{"compound": "lithium zirconium nitride Li2Zr3N4", "space_group": "R-3m", "method": "r2SCAN", "formation energy [eV/atom]": -1.6}